First-principles data

- normal Si-O bond at the orthorhombic Hf$_{0.5}$Zr$_{0.5}$O$_{2}$(100)/amorphous SiO$_{2}$ interface, 0.6 Å into the amorphous SiO2 from interface 1, total charge 0, reaction: among the atoms of Si-O + NH3, a step that breaks Hf-O, Hf-O and N-H and forms Hf-O and O-H: RPBE (remark: one path at one site in one model; not checked against measurements) energy of the initial state with respect to the neutral site plus free NH$_{3}$ -0.93 eV, energy change from the isolated neutral site and gaseous NH$_{3}$ to the final state 1.63 eV
- regular Al–Sn bond near the a-Al$_{2}$O$_{3}$/SnO(001) interface, 0.7 Å into the SnO from interface 1, total charge 0, reaction: Al-Sn + NH3 → Al-NH2 + H-Sn: RPBE (remark: one path at one site in one model; may include a change elsewhere in the stack; not checked against measurements) energy of the initial state with respect to the neutral site plus free NH$_{3}$ 0.40 eV, relative energy of the transition state (zero: separated neutral site and NH$_{3}$ gas molecule) 3.66 eV, energy change from the isolated neutral site and gaseous NH$_{3}$ to the final state 2.08 eV